Calculated properties

formula; space group; system; theory; height of F above the film's highest atom [Å]; shortest distance from adsorbed F to Ta [Å]
tantalum phosphide TaP; I4₁md, No. 109; self-supporting film (orientation (001), thickness 1.14 nm), 8 atomic planes, different top and bottom terminations (top: Ta), ordered array of 9 F adatoms per nm² on the upper surface; DFT-r2SCAN; 1.43; 2.20